* MnAu<sub>3</sub>In in P2<sub>1</sub>/m, monoclinic: r2SCAN+rVV10 density of states within about 0.2 eV of the Fermi level 0.289 states/eV per atom, spin polarisation near the Fermi level -13.95 %, largest spin moment on one atom 4.342 μB
* SiH<sub>8</sub> in I-4m2, tetragonal, under 0.5 GPa: GLLB-SC calculated band gap 11.8 eV
* Fe<sub>9</sub>Co<sub>2</sub>Pd in P4/mmm, tetragonal: LDA density of states within about 0.4 eV of the Fermi level 0.989 states/eV per atom, spin polarisation near the Fermi level -15.46 %, shear modulus (Hill average) 92.84 GPa, Young's modulus (Hill average) 245.1 GPa, elastic constant C11 361.1 GPa, elastic constant C12 108.9 GPa
* magnesium telluride in R3m, rhombohedral: r2SCAN bulk modulus 37 GPa
* MnCoNi<sub>2</sub> in C2/m, monoclinic: r2SCAN density of states within about 0.2 eV of the Fermi level 0.861 states/eV per atom, mean Fermi velocity 3.040 10⁵ m/s, spin polarisation near the Fermi level -60.94 %, largest spin moment on one atom 3.367 μB
* C12H8AuN5O3 in C2, no. 5: rVV10 calculated band gap 1.2 eV
* SrSn<sub>2</sub>NiF<sub>8</sub> in P2/m, monoclinic, cell parameters taken from SrCo<sub>2</sub>NiF<sub>8</sub>: SOGGA net moment 0.2 μB per atom
* Hf<sub>3</sub>GeN<sub>2</sub> in P6<sub>3</sub>/mmc, hexagonal: r2SCAN density 12.75 g/cm³, mean distance to the nearest neighbour 2.342 Å, lattice constant a 3.175 Å, lattice constant c 18.99 Å, mean distance from the Hf site to its first shell of neighbours 2.251 Å
* InNi<sub>8</sub>CuSn<sub>2</sub> in P3m1, trigonal, cell parameters taken from PdNi<sub>8</sub>CuSn<sub>2</sub>: PBEsol density of states within about 0.4 eV of the Fermi level 0.811 states/eV per atom
* Ti<sub>3</sub>Se<sub>4</sub> in C2/m, monoclinic, [010]–[001] shear strain: +1.2%: r2SCAN density of states within about 0.2 eV of the Fermi level 0.594 states/eV per atom, spin polarisation near the Fermi level -13.68 %
* CuC2N3 in Pnma, +2% biaxial strain in the (001) plane: r2SCAN mean electron mass 0.58 electron masses
* Cu<sub>5</sub>Al<sub>4</sub> in I4/mmm, tetragonal: MACE-MPA-0 (machine-learned potential) shear modulus (Hill average) 43.29 GPa, Young's modulus (Hill average) 115.8 GPa, elastic constant C11 176.1 GPa, elastic constant C12 89.36 GPa, elastic constant C13 92.81 GPa, elastic constant C33 167.0 GPa